First-principles data

At the HSE06//r2SCAN+rVV10 level, the reaction NH2(surface) + 1/2 Br2(g) → Br(surface) + 1/2 N2(g) + H2(g) on restructured a-Si3N4 with NH2 and NH groups after substituting Br for 3.4 NH2 groups per nm² (lateral cell area of 1.16 nm²) (remark: not checked against measurements; a rebuilt layer, which a real surface needn't reach; its edge-sharing tetrahedra may be unusually reactive; one patch of a glass that a learned potential made) shows a mean differential reaction energy over the range from zero to this coverage of 0.29 eV.
At the r2SCAN+rVV10 level, the reaction H(surface) + 1/2 F2(g) → F(surface) + 1/2 H2(g) on Si(100)-(2×1), with one H on each dimer atom, after replacing 6.8 H per nm² by F (1.18 nm² cell) (remark: this method missed its lab check on metals) shows a mean differential reaction energy over the range from zero to this coverage of -3.79 eV.